Calculated properties

Crystal; Symmetry; Case; Theory; Remark; Result
amorphous In-Zn-O with In:Zn = 5:1; -; O atom (neighbours In at 2.09 Å (which has 5 O), In at 2.11 Å (5 O), In at 2.35 Å (6 O), In at 2.39 Å (6 O)), pristine, quenched model 2, 1 eV broadening, energies calibrated against the measured ZnO peak; LAK with a full core hole on r2SCAN geometries; "such values missed their lab check; a learned potential made the glass"; "onset of the O K-edge absorption (where the cross-section reaches 0.25 Mb) 531.72 eV; centroid of the O K-edge absorption (over 528 to 548 eV) 537.98 eV; peak energy of the O K-edge absorption (1st of 2 peaks) 533.4 eV; peak energy of the O K-edge absorption (2nd of 2 peaks) 536.3 eV"
a-HfO₂ with OH coverage of 6.7 nm⁻²; -; reacted Al(NMe2)3 (turned into C6H19AlN3 (with H from the slab, on Hf and O)), surface concentration Γ = 0.84 nm⁻²; r2SCAN on r2SCAN+rVV10 geometries; "one small patch, and a learned potential made the glass; other products may be lower"; shift of the vacuum level by the adsorbate (relative to the adsorbate-free surface) -0.85 eV
CHNH* dissociating to CNH* + H* on Al/Cu-terminated θ-CuAl₂(101); -; -; harmonic transition-state theory on rev-vdW-DF2; this method missed its lab check on barriers; "log10 of the forward rate constant in s⁻¹ (200 °C) -2.8; log10 of the forward rate constant in s⁻¹ (300 °C) 0.0; log10 of the forward rate constant in s⁻¹ (400 °C) 2.0; log10 of the backward rate constant in s⁻¹ (300 °C, per site at unit coverages) 3.4"
initially bare W(110), then modified (added F: 21.2 per nm²); -; recoil ejection of F from the surface, kick along the outward normal to the F atom, which has 1 F-W bond to the surface and is outermost, 0.85 nm² cell at 0 K, one trajectory after a recoil of 6.779 eV; r2SCAN molecular dynamics; -; "greatest force pulling the F back 4.84 eV/Å; rise of the F at the greatest force 0.44 Å; angle of its flight from the normal (as the F comes clear) 8 degrees; kinetic energy of its lateral motion (as the F comes clear) 0.01 eV; kinetic energy of the slab (as the F comes clear) 0.57 eV; largest displacement in the slab (as the F comes clear) 0.45 Å"
θ-TaN(0001), with a full layer of NH in the places of the next N; -; "surface N atom (bonded to 3 Ta, and to Si of the adsorbate; 0.1 Å above the adsorbate-free surface's top heavy atom) beside the adsorbed product of the step N-H* + SiMe3(NMe2) → N-SiMe3* + HNMe2, coverage 1.12 per nm²"; RPBE ΔSCF on r2SCAN+rVV10 geometries; "its lab check passed, but had no case like this; an idealized termination; the program warned about the relaxation's electronic state; the slab is probably too thin, so it may be 0.4 eV off; the product may have lower forms"; "core-level N 1s binding energy (from the Fermi level, calibrated to one measured line) 396.22 eV; core-level N 1s binding-energy shift (relative to the substrate's own line) -1.80 eV"
Zn substituting for Si at the (131) twin boundary in C54 TiSi2; -; substituting on the most open Si site, one solute atom per 0.73 nm², with a the shortest axis and c the longest; DFT (r2SCAN); not checked against measurements; segregation energy from a substitutional site in bulk TiSi2 (negative if bound) -0.48 eV
reaction O2* → 2 O* on Ru(10-15) precovered with 2.2 tmm per nm²; -; 1.35 nm² cell, tmm: trimethylenemethane; harmonic transition-state theory on optB88-vdW//rev-vdW-DF2; "the same calculation in rev-vdW-DF2 missed its lab check on clean surfaces' barriers; counts from the reactant's rearranged layer; the search may have missed a lower arrangement of the layer; any barrier to entering the layer is left out; no saddle was found on the path"; log10 of the reaction probability per collision from the gas (300 °C, if the layer doesn't block it) 0.0
gas-phase oxidative addition Ru(C2H5)Cp(CO) + HF → RuH(C2H5)CpF(CO); -; -; PW6B95-D3(BJ)//ωB97X-D3(BJ); "the same calculation in ωB97M-V missed its lab check on activation energies; part of the path wasn't followed, so the barrier may be higher"; activation enthalpy at 298 K (from separated reactants, singlet path) 88.0 kJ/mol
HCN* dissociation to CN* + H* over Si-terminated HfSi(210) (lattice constants b < c < a); -; -; harmonic transition-state theory on r2SCAN+rVV10//rev-vdW-DF2; the same calculation in rev-vdW-DF2 missed its lab check on barriers; "log10 of the forward rate constant in s⁻¹ (200 °C) 4.7; log10 of the forward rate constant in s⁻¹ (300 °C) 6.3; log10 of the forward rate constant in s⁻¹ (400 °C) 7.4; log10 of the backward rate constant in s⁻¹ (300 °C, per site at unit coverages) 7.3; log10 of the reaction probability per collision from the gas (300 °C) 0.0"
O-vacancy defect in a-In-Al-Zn-O of metal composition In:Al:Zn = 3:1:2 (atomic); -; electron chemical potential at the CBM, ½O₂ as the reservoir; DD-PBE0; "a learned potential made the glass; not checked against measurements; some of its traps are shallow in r2SCAN, and may ionise in a larger cell"; standard deviation over sites of the formation energy (charge 0) 0.83 eV
the reaction [CH3][N]1[SiH2]2[N]([CH3])[C]12[CH3]* → cyclo[C(CH3)N(CH3)SiH2N(CH3)]* on Ni/Si-terminated NiSi(010) (axes b < a < c); -; -; rev-vdW-DF2; "not checked against measurements; a bond is so stretched that an adsorbate may be little more than its pieces"; reaction energy (each species adsorbed separately) -0.26 eV
a single Bi adatom on bare ZrN(100); -; -; transition-state theory on rev-vdW-DF2 with r2SCAN+rVV10's prefactor; "the same calculation in r2SCAN+rVV10 missed its lab check on barriers; the program warned about an electronic state"; "rate per path of hopping in the easiest direction (25 °C) 0.052 s⁻¹; rate per path of hopping in the easiest direction (100 °C) 29 s⁻¹; rate per path of hopping in the easiest direction (250 °C) 39000 s⁻¹; rate per path of hopping in the easiest direction (400 °C) 2.1e+06 s⁻¹"
non-crystalline In–Ga–Zn oxide with [In]:[Ga]:[Zn] = 1:2:1; -; "O atom (bonded to 1 In, 1 Ga and 2 Zn; 2.98 Å from the defect) at an O vacancy holding one H (charge +1; as H on metal; the missing O was bonded to 1 In, 1 Ga and 1 Zn; nearest metals Zn at 2.0 Å, Ga at 2.0 Å, In at 2.9 Å, Ga at 3.1 Å and Ga at 3.2 Å)"; DFT (r2SCAN); "such values missed their lab check; a learned potential made the glass"; "quadrupole coupling C_Q of ¹⁷O 3.02 MHz; field-gradient asymmetry η 0.74"
Co; P6₃/mmc, hexagonal; free-standing (0001) nanofilm (thickness 0.79 nm), thickness: 4 atomic layers, adsorbate: F (ordered, top side only), coverage: 9.6 atoms/nm²; DFT (PBEsol); this method missed its lab check on elements' work functions; work function (mean of the top and bottom faces) 5.53 eV
wurtzite GaN; P63mc; Pd on Ga's site, charge 0, spin 3/2, about C3v symmetry, nucleus: N with 3 Ga at 1.93 to 1.94 Å and 1 Pd at 2.09 Å, 2.09 Å from the atom with the most spin, mean of 4 alike; hybrid DFT (HSE06); -; net p spin on the atom (in its PAW sphere) 0.217 electrons
a free-standing (001) film of 6 cation layers cut from monoclinic (P21/c) ZrO2; -; 2×1 cell, bare, doped with 2 N for O and 1 O vacancy per 54 Å² cell, dopants in the outermost cation layer; PBEsol on r2SCAN+rVV10 geometries; not checked against measurements; "solution energy (taking up NH3 and giving off H2O) 2.335 eV per N; change on doping in the vacuum-level step (face near the dopants minus far face) -0.66 eV"
Hf(CH3O)(MeCp)2(CH3)(NH3) adsorbed on Hf/N-terminated HfN(100); -; -; rev-vdW-DF2; -; "net Bader charge on the adsorbate -1.73 e; work function change on adsorption (one adsorbate per 1.54 nm²) -0.64 eV; highest harmonic wavenumber of the adsorbate 3443 cm-1"
WSi₂(001)/Pca2_1-HfO₂(001)/WSi₂(001) junction in short circuit with Si termination of both electrodes; -; 8 cation planes thick, tetragonal WSi2 strained to fit the film, abrupt single-domain model, polarization counted from cubic fluorite; PBEsol on r2SCAN+rVV10 geometries; not checked against measurements; out-of-plane electric field in the film (negative if it opposes the polarization) 5.3 MV/cm
Cu; Fm-3m, cubic; Sb impurity on the (100) surface, unreconstructed vicinal (9 -1 1) surface, steps along [011], terrace width 11.4 Å, one Sb atom per 7.6 Å of step length; DFT (PBEsol); the same calculation in r2SCAN+rVV10 missed its lab check; "binding energy to the step (from its best terrace site to its best step site, positive if it gathers at steps) 0.21 eV; change in the step energy per length (on moving the Sb from the terrace to the step) -27 meV/Å; log10 of the ratio of its best step site's occupancy to its best terrace site's (dilute Boltzmann estimate at 25 °C) 3.5; log10 of the ratio of its best step site's occupancy to its best terrace site's (dilute Boltzmann estimate at 200 °C) 2.2; log10 of the ratio of its best step site's occupancy to its best terrace site's (dilute Boltzmann estimate at 400 °C) 1.5"
the reaction H2* + Cl* → HCl* + H* on Ni-terminated δ-Ni2Si(100) (axes b < a < c) precovered with 5.7 Cl per nm²; -; 1.05 nm² cell; r2SCAN+rVV10//rev-vdW-DF2; "the same calculation in rev-vdW-DF2 missed its lab check on clean surfaces' barriers; an adsorbed state may be short-lived"; reverse activation barrier from the separately adsorbed products 0.64 eV
the gas-phase dissociative ionization e⁻ + BPhCl2 → BPhCl⁺ + Cl + 2 e⁻; -; -; B2GP-PLYP-D3(BJ)//ωB97X-D3(BJ); not checked against measurements; thermochemical threshold energy at 0 K 11.45 eV
tetragonal O₃SrTi; -; Co substituting for Ti, N↑ − N↓ equivalent to 2 μB at q = +1 and 1 μB at q = 0; r2SCAN + one-dimensional multiphonon theory with HSE06 coupling; "the same atoms are lower as another defect; the spin is unsure; depends on the cell's size; may include a distortion of the host itself; from an extrapolated curve; other routes probably dominate; such values missed their lab check badly, and real capture can be far faster"; direct multiphonon capture cross-section at 300 K (electron capture at charge +1) 5.1e-22 cm²
amorphous In-Ga-Zn oxide (In:Ga:Zn = 3:2:1); -; "O atom (bonded to 3 In and 1 Ga; 3.37 Å from the defect) at interstitial H (charge -1; as a hydroxyl; nearest metals In at 2.6 Å, In at 2.6 Å, Ga at 2.7 Å, In at 2.7 Å and Ga at 3.0 Å)"; DFT (r2SCAN); "such values missed their lab check; a learned potential made the glass; it may ionize in a larger cell; metals trap two of the electrons, and in HSE06 such forms are almost never as stable as charge +1"; "quadrupole coupling C_Q of ¹⁷O -1.19 MHz; field-gradient asymmetry η 0.40"
non-crystalline In–Ga–Zn oxide with [In]:[Ga]:[Zn] = 1:3:2; -; "O atom (of a hydroxyl; neighbours Ga at 1.95 Å (which has 4 O), Zn at 2.00 Å (5 O), Zn at 2.22 Å (4 O); H at 1.003 Å; 1.0 Å from the defect) at interstitial H (charge +1; as a hydroxyl; nearest metals Ga at 2.3 Å, Zn at 2.4 Å, Zn at 2.5 Å, Zn at 2.7 Å and Ga at 2.9 Å)"; DFT (r2SCAN); "such values missed their lab check; a learned potential made the glass; includes a lasting rearrangement of the glass; the sign means little, as η is near 1"; "quadrupole coupling C_Q of ¹⁷O -3.49 MHz; field-gradient asymmetry η 0.88"